amorphous SiO2 surface bearing 4.1 OH groups per nm², reaction O-H* + MoO2Cl2 → O-MoO2Cl* + HCl at a full inhibitor layer of acetic acid (bound by AcOH + OH* → C2H3O2* + H2O; 3.4 per nm²), 10 Pa gas pressure, 1.45 nm² cell by transition-state theory on optB88-vdW//r2SCAN+rVV10 (remark: not checked against measurements; one patch of a glass that a learned potential made; the slab has a lower form; with estimated vibrations) => log₁₀ of the net reaction rate per surface site (s⁻¹) at 250 °C, side reactions ignored -6.3, log₁₀ of the net reaction rate per surface site (s⁻¹) at 400 °C, side reactions ignored -5.1, log₁₀ of the net reaction rate per surface site (s⁻¹) at 550 °C, side reactions ignored -4.3
amorphous Si3N4 surface with 4.3 NH2 nm⁻² and 4.3 NH nm⁻², reaction [C5H7O2]* + Ti(NMe2)4 → NMe2* + [C5H7O2]Ti(NMe2)3 (Ti(NMe2)4 = tetrakis(dimethylamido)titanium) at a full inhibitor layer of acetylacetone (enol) (bound by Hacac + NH2* → C5H7O2* + NH3; 3.4 per nm²), less one molecule per cell,, 10 Pa gas pressure, 1.16 nm² cell by transition-state theory on r2SCAN+rVV10 (remark: not checked against measurements; from a constrained structure, not a true saddle; its edge-sharing tetrahedra may be unusually reactive; one patch of a glass that a learned potential made; the final products' energy is unknown; the slab has a lower form; with estimated vibrations) => log₁₀ of the net reaction rate per surface site (s⁻¹) at 150 °C, side reactions ignored -42.7, log₁₀ of the net reaction rate per surface site (s⁻¹) at 250 °C, side reactions ignored -35.4, log₁₀ of the net reaction rate per surface site (s⁻¹) at 350 °C, side reactions ignored -30.3